First-principles data

| formula | symmetry | system | theory | remark | electronic DOS in a window of about ±0.4 eV centered on the Fermi energy [states/eV per atom] |
|---|---|---|---|---|---|
| NiAu$_{7}$ intermetallic | Fm$\bar{3}$m | neutral Au self-interstitial (Au$_\text{i}$), 32-atom cell | hybrid DFT (HSE06) | doubtful: the average over energy may be far from the value at the Fermi level itself, and can even change the other way | 0.274 |
| La$_{2}$Ni$_{2}$SbP | P$\bar{6}$m2 | neutral P vacancy (V$_\text{P}$), 24-atom cell | DFT (r2SCAN) | - | 0.583 |
| Ti$_{8}$CN$_{4}$ | P$\bar{4}$m2 | W atom occupying a Ti lattice site (W$_\text{Ti}$) (site 1 of 4), 1 in 16 | DFT-PBEsol | - | 0.546 |
| TaAu$_{4}$ intermetallic | C2/m | neutral Au antisite on the Ta site (Au$_\text{Ta}$), 30-atom cell | hybrid DFT (HSE06) | - | 0.384 |
| Zn$_{3}$Al intermetallic | I4/mmm | Ge atom occupying an Al lattice site (Ge$_\text{Al}$), 1 in 8 | MS0 | - | 0.307 |
| YZrZn6 | P-6m2 | - | DFT-PBEsol | - | 0.439 |
| Zr$_{3}$Co$_{4}$Ge$_{2}$Si$_{2}$ | Immm | neutral Co antisite on the Ge site (Co$_\text{Ge}$), 33-atom cell | DFT (r2SCAN) | - | 0.719 |
| Pt$_{5}$Au intermetallic | P4/mmm | Ga atom occupying a Pt lattice site (Ga$_\text{Pt}$) (site 3 of 3), 1 in 20 | DFT (r2SCAN) | - | 1.107 |